hexagonal Rh₃LaGe₂ [#191] was studied in r2SCAN, where its single-crystal elastic constant C11 equals 271 GPa, its single-crystal elastic constant C12 equals 82.9 GPa, its single-crystal elastic constant C13 equals 112 GPa, its single-crystal elastic constant C33 equals 330 GPa and its single-crystal elastic constant C44 equals 78.8 GPa.

Within r2SCAN shifted to the HSE06 gap, monoclinic LiZrO₅P [#15] is found to have a refractive index in the long-wavelength limit of 1.72, an electronic dielectric constant of 2.98, an index of refraction at 589 nm of 1.75, a Δn (long-wavelength limit) of 0.135, a birefringence at 589 nm of 0.147 and a V-number of 48.

Within r2SCAN+rVV10, orthorhombic Mn₃Rb₂S₄ [#72] is found to have a single-crystal elastic constant C44 of 19.3 GPa, a single-crystal elastic constant C55 of 15.5 GPa and a single-crystal elastic constant C66 of 22.7 GPa.

YCo2P2 [P-3m1] was studied in r2SCAN, where its reflectance at 450 nm equals 41 %, its reflectance at 550 nm equals 52 %, its reflectance at 633 nm equals 54 % and its reflectance at 650 nm equals 55 %.

rhombohedral Al₁₅Er₄Gd [#166] was studied in r2SCAN, where its cell volume per atom equals 18.9 Å^3/atom.

Within r2SCAN, monoclinic samarium oxymolybdate is found to have a shear elastic modulus of 55.1 GPa, a Young's modulus of elasticity of 143 GPa, a Poisson ratio of 0.30, a density of 6.73 g/cc, a bulk modulus of 117 GPa and a universal anisotropy factor A_U of 0.38.

Within r2SCAN, V4Ru3Ir [Pmmm] is found to have a first-neighbor distance r(V–Ru) of 2.58 Å and a first-neighbor distance r(V–Ir) of 2.61 Å.

Within HSE06, Na5ReN4 [Pmmn] is found to have a calculated band gap of 3.14 eV.